Calculations on V(Sn)^{×} (site 5 of 5) in Ge9Si2Sn5 (Cm) (48-atom simulation cell) with DFT (r2SCAN) yield a mean outward shift of the defect site's first shell of neighbours of -0.474 Å and a largest shift of a host atom of 0.495 Å. Calculations on a 2D slab of PbSeTeZn (P3m1) (3-layer slab) with r2SCAN+D3(BJ) yield a calculated smallest direct gap of 0.861 eV. Calculations on Ga(i)^{×} in AsGaInN (Pmm2) (32-atom supercell, elemental reference states) with DFT (r2SCAN) yield a formation energy of 1.15 eV. Calculations on hcp Al (P6_3/mmc) with LAK yield a density of states within about 0.4 eV of the Fermi level of 0.374 states/eV per atom. With DFT-PBEsol, we obtain for Pt6ScY5 (C2/m) a density of states within about 0.4 eV of the Fermi level of 0.584 states/eV per atom. With DFT-PBEsol, we obtain for Au4InSb (F-43m) a volume of 19.9 Å³ per atom. With hybrid DFT (HSE06), we obtain for the (100) surface of YInV2O8 (I-4m2) (10.5 Å film) an ionization potential of 8.39 eV. Calculations on Pb(Tl) (12-fold site) in AgTe2Tl3 (P2_1/c) (1/12 substitution) with DFT (LDA) (remark: doubtful: it includes the strain energy of another functional's geometry) yield a substitution energy of 0.59 eV.